Compound & System & Theory & Remark & Bader charge of the Al atom [e] & Total Bader charge of the ligands [e] & Outward displacement of the Al atom [Å] & Length of the Al atom's shortest bond to the surface [Å] & Number of the Al atom's remaining bonds to the surface \\
\hline
fluorinated α-Al2O3(0001) with 10.2×10¹⁴ F/cm² & top Al atom (originally bonded to 3 F and 3 O) carrying 1 TMEDA (TMEDA = tetramethylethylenediamine), rebuilt surface, 1.37 nm² simulation cell & r2SCAN+rVV10 & the starting site has a lower form; the surface has many rebuilt forms, and lower ones may exist & 2.59 & 0.11 & -0.01 & 1.80 & 5 \\
AlF3 in amorphous form & top Al atom (originally bonded to 5 F) carrying 2 NMe2 (the surface has 2 F fewer), lateral cell area of 1.39 nm² & r2SCAN+rVV10 & one site of one small amorphous model & 2.57 & -1.50 & -0.62 & 1.83 & 4 \\